Computed values

Formula & Space group & System & Method & Result \\
\hline
Ti$_{2}$NbPt & Ama2 & - & HSE06 & formation energy -0.69 eV/atom \\
monoclinic WO$_{3}$ & P2$_{1}$/c & (010) biaxial strain, ε = +0.5% & PBEsol & longest distance from W to its first shell of neighbours 2.095 Å; strain normal to the (010) plane -0.140 % \\
rhombohedral ordered HgS$_{0.2}$Se$_{0.2}$Te$_{0.6}$ & R3m & - & Stillinger-Weber (force field) & elastic constant C44 14.72 GPa; Poisson's ratio (Hill average) 0.348; longitudinal speed of sound in a polycrystal 2.924 km/s; transverse speed of sound in a polycrystal 1.410 km/s; elastic Debye temperature 150.8 K \\
MoSn$_{3}$S$_{6}$Se$_{2}$ & C2/m & under an applied pressure of 1 GPa & LDA & density of states within about 0.4 eV of the Fermi level 0.548 states/eV per atom \\